DFT results

formula & case & theory & remark & result \\
\hline
HCOOH* → CHOH* + O* on Mo(110) already carrying 5.3 × 10¹⁴ Br adatoms/cm² & A = 1.12 nm² & optB88-vdW//rev-vdW-DF2 & the same calculation in rev-vdW-DF2 missed its lab check on clean surfaces' barriers; the layer rearranges into a higher form than its reference, and a lower one may exist; an adsorbed state may be short-lived; the barrier may be too high, as the path starts above the reactants' lowest state & E$_a$ of the reverse step, with the products adsorbed apart as the reference 1.16 eV \\
elementary step Al(CH$_3$)$_3$* → Al(CH$_3$)$_2$* + CH$_3$* over the Al/Sc termination of Al$_3$Sc(111) after deposition of 16.4 Al atoms per nm² & A = 1.16 nm² & optB88-vdW//rev-vdW-DF2 & the same calculation in rev-vdW-DF2 missed its lab check on clean surfaces' barriers; the surface itself rearranges; the layer rearranges into a lower form than its reference; an adsorbed state may be short-lived; only an estimate, as no saddle converged; the top lies below the separated reactants or products & E$_a$ of the reverse step, with the products adsorbed apart as the reference 0.29 eV \\
SiH$_4$(a) → SiH$_3$(a) + H(a) on Si-terminated t-MoSi$_2$(112) predosed to a coverage of 14.5 F atoms/nm² & A = 1.24 nm² & RPBE//rev-vdW-DF2 & the surface itself rearranges; the layer rearranges into a higher form than its reference, and a lower one may exist; an adsorbed state may be short-lived; the layer has a lower arrangement that the search missed; the barrier may be too high, as the path starts above the reactants' lowest state; the saddle has no imaginary mode on a rigid slab; may include a further rebuilding of the surface & E$_a$ of the reverse step, with the products adsorbed apart as the reference 1.18 eV \\
CCHCHCHCCHCHC(ads) → CHCHCHC(ads) + CCHCHC(ads) on O-covered Rh(111), initial O coverage 6.0 atoms nm⁻² & A = 1.01 nm² & RPBE//rev-vdW-DF2 & the layer rearranges into a higher form than its reference, and a lower one may exist & E$_a$ of the reverse step, with the products adsorbed apart as the reference 0.80 eV; change in transition-state energy from the clean surface, with both energies relative to the gas 1.63 eV \\